Simulation summary

According to r2SCAN, LiNbO3-type ZnSnO3 (R3c) has a V/N of 11.3 Å³ per atom.